First-principles data

SevenNet-0 (machine-learned potential) run on NbTa2N3 (space group Cm, #8) finished: volume = 11.0 Å³ per atom
DFT (PBE) run on half-Heusler MnCoSb (space group F-43m) finished: volume = 16.4 Å³ per atom